Simulation summary

When neutral thallium on the cesium site (Tl_Cs) in MnTlCs₂Cl₆ [Fm3̄m, #225] (simulation box of 40 atoms) is calculated with r²SCAN, the mean density of states in a window of roughly ±0.4 eV centred on EF is 0.165 states/eV per atom, the near-EF spin polarization is 95.81 %, the net spin magnetization integrated over the cell is 16 μ_B and the largest atomic spin magnetic moment is 4.049 μ_B.
We ran GGA-PBEsol on Ga₈Mo₁₅TaC₈ [P3m1, #156] and found that its mean density of states in a window of roughly ±0.4 eV centred on EF is 0.573 states/eV per atom.